With RPBE + defect scattering theory, we obtain for hexagonal Ti5Si3 in P63/mcm (remark: not checked against measurements; only the initial slope, as a whole at.% may add far less) a residual resistivity per at.% excess Ti in the dilute limit, with Ti_Si antisite defects of 91.1 μΩ-cm and a residual resistivity increase per atomic percent of excess Si in the dilute limit, with Si self-interstitials accommodating the off-stoichiometry of 74.6 μΩ-cm.
With PBEsol + defect scattering theory, we obtain for orthorhombic TiSi in Pnma (remark: not checked against measurements; this defect holds the excess only above a site fraction of about 6e-11 at 400 °C; only the initial slope, as a whole at.% may add far less; it's magnetic in only some functionals) a residual resistivity per at.% excess Ti in the dilute limit, with Ti_Si antisite defects of 155 μΩ-cm.